Simulation summary

Q: What does r²SCAN+SOC give for the (001) facet of Ti₈Nb in I4/mmm (t_film = 8.0 Å) (remark: doubtful: it includes the strain energy of another functional's geometry)?
A: The surface energy is 1.81 J/m².

Q: What does MACE-MPA-0 (machine-learned potential) give for the (010) facet of Al₅P₄As in Cm (t_film = 7.8 Å)?
A: The surface energy is 0.79 J/m².

Q: What does r²SCAN give for the (001) facet of IrSnSe in P2₁/c (t_film = 8.9 Å)?
A: The surface energy is 1.05 J/m².

Task: estimate the HSE06 result for the (11-20) facet of Sr₂AsCl in R-3m (t_film = 11.1 Å) (remark: doubtful: it includes the strain energy of another functional's geometry).
Answer: surface energy 0.70 J/m²

Q: What does PET-MAD-S 1.6 (machine-learned potential) give for the (001) facet of BaAg₄As₂ in P4₂/mnm (t_film = 6.4 Å)?
A: The surface energy is 0.74 J/m².

Task: estimate the LDA result for the (100) facet of PbB₂Se₄ in I422 (t_film = 7.4 Å) (remark: doubtful: it includes the strain energy of another functional's geometry).
Answer: surface energy 0.32 J/m²

Q: What does PET-MAD-S 1.6 (machine-learned potential) give for the (101) facet of Ga₆Sn in P4/nbm (t_film = 11.8 Å)?
A: The surface energy is 0.44 J/m².

Q: What does MACE-MPA-0 (machine-learned potential) give for the (100) facet of CaPd₄Bi₂ in P4₂/mnm (t_film = 12.0 Å)?
A: The surface energy is 0.59 J/m².

Task: estimate the PET-MAD-S 1.6 (machine-learned potential) result for the (100) facet of Hf₂TiN in Immm (t_film = 11.3 Å).
Answer: surface energy 2.48 J/m²

Q: What does PBEsol give for the (010) surface of LaYPt2 in Amm2 (5.7 Å film)?
A: The surface energy is 1.37 J/m².

Q: What does PET-OMAD-S (machine-learned potential) give for the (11-20) facet of PtPd₅ in P-6m2 (t_film = 5.4 Å)?
A: The surface energy is 1.90 J/m².

Q: What does r²SCAN+SOC give for the (101) facet of Nb₅S₄ in I4/m (t_film = 12.5 Å) (remark: doubtful: it includes the strain energy of another functional's geometry)?
A: The surface energy is 1.47 J/m².

Q: What does N12 give for the (100) facet of CaPdAlSi₂ in I-4m2 (t_film = 8.1 Å)?
A: The surface energy is 1.36 J/m².

Task: estimate the HISS+SOC result for the (100) facet of KHBr₂ in I4/mcm (t_film = 10.9 Å) (remark: doubtful: it includes the strain energy of another functional's geometry).
Answer: surface energy 0.08 J/m²

Task: estimate the LDA result for the (0001) facet of Mg₃YSc₃ in P6₃/m (t_film = 10.5 Å) (remark: doubtful: it includes the strain energy of another functional's geometry).
Answer: surface energy 1.10 J/m²

Q: What does AM05 give for the (110) facet of NiAu₄Zn₃ in P4/mmm (t_film = 8.8 Å) (remark: doubtful: it includes the strain energy of another functional's geometry)?
A: The surface energy is 1.36 J/m².

Q: What does WC give for the (110) facet of Rb₂NbF₂Br₄ in C2/m (t_film = 5.9 Å)?
A: The surface energy is 0.09 J/m².

Task: estimate the EAM (force field) result for the (101) facet of AgAl₄ in I4/mmm (t_film = 5.7 Å).
Answer: surface energy 1.07 J/m²

Task: estimate the PBEsol result for the (110) surface of Nb3Au in P4/mmm (9.5 Å film).
Answer: surface energy 2.13 J/m²

Q: What does r²SCAN+rVV10 give for the (110) facet of BaYAgSe₃ in Cmcm (t_film = 12.1 Å)?
A: The surface energy is 0.78 J/m².

Q: What does SevenNet-0 (machine-learned potential) give for the (100) facet of BaCuSF in P4/nmm (t_film = 12.1 Å)?
A: The surface energy is 0.28 J/m².

Q: What does r²SCAN+SOC give for the (010) facet of Ca₂MgSbBi in Cmc2₁ (t_film = 8.7 Å) (remark: doubtful: it includes the strain energy of another functional's geometry)?
A: The surface energy is 0.61 J/m².

Q: What does BEEF-vdW give for the (010) facet of Ba₂Cu₃O₅ in Immm (t_film = 7.9 Å) (remark: doubtful: it includes the strain energy of another functional's geometry)?
A: The surface energy is 0.64 J/m².

Q: What does r²SCAN+SOC give for the (11-20) surface of KTlI2 in R-3m (12.3 Å film) (remark: doubtful: it includes the strain energy of another functional's geometry)?
A: The surface energy is 0.18 J/m².

Q: What does r²SCAN give for the (010) facet of Hf₂Ta₃Si₄ in P2₁/c (t_film = 10.2 Å)?
A: The surface energy is 2.66 J/m².

Task: estimate the PBEsol+U result for the (001) surface of Mg4VO5 in I4/m (8.5 Å film) (remark: not the ground state; doubtful: it includes the strain energy of another functional's geometry).
Answer: surface energy 1.04 J/m²

Task: estimate the r²SCAN+SOC result for the (11-20) surface of Au2In2SnBi in R3m (9.3 Å film) (remark: doubtful: it includes the strain energy of another functional's geometry).
Answer: surface energy 0.55 J/m²

Q: What does PET-OMat-S (machine-learned potential) give for the (010) facet of YZr₅N₆ in C2/m (t_film = 14.6 Å)?
A: The surface energy is 2.51 J/m².

Q: What does PET-MAD-S 1.6 (machine-learned potential) give for the (010) facet of Zn₂SnAs₃ in Cc (t_film = 12.2 Å)?
A: The surface energy is 0.69 J/m².

Q: What does N12 give for the (110) facet of Sc₂ZnGa in Fm-3m (t_film = 11.7 Å) (remark: doubtful: it includes the strain energy of another functional's geometry)?
A: The surface energy is 1.52 J/m².

Task: estimate the r²SCAN result for the (10-11) facet of RhCo₄ in R-3m (t_film = 4.4 Å).
Answer: surface energy 2.44 J/m²

Q: What does r²SCAN give for the (010) facet of TlCdSb in Pnma (t_film = 7.4 Å)?
A: The surface energy is 0.32 J/m².